Simulation summary

(010)-oriented niobia surface (space group Pmmn, no. 59), film thickness 19.3 Å by LDA => E_surf 0.9 J m-2
(0001)-oriented rh-indium sesquioxide surface, film thickness 9.7 Å by PBEsol => E_surf 1.2 J m-2
(001)-oriented IrPd₂NiGe₂ surface (space group P4̄m2, no. 115), film thickness 19.3 Å by PBEsol (remark: doubtful: it includes the strain energy of another functional's geometry) => E_surf 1.4 J m-2
(112̄0)-oriented delta-tungsten mononitride surface, film thickness 8.6 Å by PBE => E_surf 1.7 J m-2
(010)-oriented ordered WGe₀.₅Si₁.₅ surface (space group Amm2, no. 38), film thickness 4.6 Å by PET-OMat-S (machine-learned potential) => E_surf 1.9 J m-2
(100)-oriented GaB₂As₃ surface (space group Imm2, no. 44), film thickness 7.2 Å by PET-MAD-S 1.6+D3(BJ) (machine-learned potential) => E_surf 1.2 J m-2
IrCoCdSi (space group P4mm), (110) surface, 6.0 Å film by PET-OMat-S (machine-learned potential) => E_surf 1.5 J m-2
(112̄0)-oriented WSiC₂ surface (space group R3m, no. 160), film thickness 6.2 Å by r²SCAN (remark: doubtful: it includes the strain energy of another functional's geometry) => E_surf 2.1 J m-2
(100)-oriented ordered Hf₀.₅Ti₀.₅O₂ surface (space group I4̄m2, no. 119), film thickness 7.8 Å by r²SCAN+rVV10 (remark: doubtful: it includes the strain energy of another functional's geometry) => E_surf 1.1 J m-2
(101̄0)-oriented hexagonal Laves phase zirconium dialuminide surface, film thickness 4.6 Å by EAM (force field) => E_surf 1.2 J m-2
(112̄0)-oriented In₂Ga₃As₄Sb surface (space group R3m, no. 160), film thickness 4.2 Å by LDA (remark: doubtful: it includes the strain energy of another functional's geometry) => E_surf 0.5 J m-2
(112̄0)-oriented Ga₃AsSb₂ surface (space group P3m1, no. 156), film thickness 6.4 Å by r²SCAN+D4 (remark: doubtful: it includes the strain energy of another functional's geometry) => E_surf 0.7 J m-2
(100)-oriented Pt₃Au₂Cu surface (space group C2/m, no. 12), film thickness 4.3 Å by PBE => E_surf 1.5 J m-2
(0001)-oriented scandium(III) oxide surface (space group R3̄c, no. 167), film thickness 4.7 Å by PBE (remark: doubtful: it includes the strain energy of another functional's geometry) => E_surf 1.4 J m-2
(010)-oriented bismuth selenide iodide surface (space group Pnma, no. 62), film thickness 4.2 Å by PBE => E_surf 0.1 J m-2
NbMoN2 (space group P-6m2), (11-20) surface, 4.3 Å film by r²SCAN => E_surf 2.6 J m-2
(100)-oriented W₃Ge₂Si₄ surface (space group C2/m, no. 12), film thickness 4.0 Å by PET-OMat-S (machine-learned potential) => E_surf 1.9 J m-2
(110)-oriented ordered K₀.₅Rb₀.₅Au surface (space group Fm3̄m, no. 225), film thickness 5.8 Å by PBE => E_surf 0.1 J m-2
(110)-oriented zinc-blende gallium(III) nitride surface, film thickness 11.3 Å by PBE => E_surf 1.7 J m-2
(001)-oriented FePdSi₂ surface (space group P2₁, no. 4), film thickness 9.3 Å by r²SCAN (remark: doubtful: it includes the strain energy of another functional's geometry) => E_surf 1.7 J m-2
(110)-oriented VCoSi surface (space group F4̄3m, no. 216), film thickness 7.6 Å by PET-OMat-S (machine-learned potential) => E_surf 2.5 J m-2
(010)-oriented NbWMo surface (space group Fmm2, no. 42), film thickness 6.8 Å by PET-OMat-S (machine-learned potential) => E_surf 2.8 J m-2
ZrS (space group P63/mmc), (10-10) surface, 5.8 Å film by PET-OMat-S (machine-learned potential) => E_surf 0.9 J m-2
(110)-oriented AlScGaN₃ surface (space group I4mm, no. 107), film thickness 4.3 Å by PBEsol => E_surf 1.1 J m-2
(100)-oriented RhNiAs surface (space group P4/nmm, no. 129), film thickness 8.9 Å by PBEsol => E_surf 1.8 J m-2
(112̄0)-oriented PbSiGe₂ surface (space group R3m, no. 160), film thickness 8.5 Å by PBE => E_surf 0.6 J m-2
(100)-oriented PtNiGe surface (space group Pmmn, no. 59), film thickness 4.2 Å by PBE (remark: doubtful: it includes the strain energy of another functional's geometry) => E_surf 1.2 J m-2
(010)-oriented TiWAl₄ surface (space group Amm2, no. 38), film thickness 7.6 Å by PBEsol => E_surf 1.9 J m-2
(001)-oriented rock-salt yttrium monoantimonide surface (space group Fm3̄m, no. 225), film thickness 15.3 Å by PBE (remark: doubtful: it includes the strain energy of another functional's geometry) => E_surf 0.5 J m-2
(010)-oriented indium(III) antimonide surface (space group Pmmn, no. 59), film thickness 9.1 Å by optB86b-vdW (remark: doubtful: it includes the strain energy of another functional's geometry) => E_surf 0.5 J m-2
(100)-oriented zinc tin nitride surface (space group Pca2₁, no. 29), film thickness 14.8 Å by PET-MAD-S 1.6 (machine-learned potential) => E_surf 1.4 J m-2
(100)-oriented RuPdGe₂ surface (space group P2₁, no. 4), film thickness 4.8 Å by PBEsol => E_surf 1.1 J m-2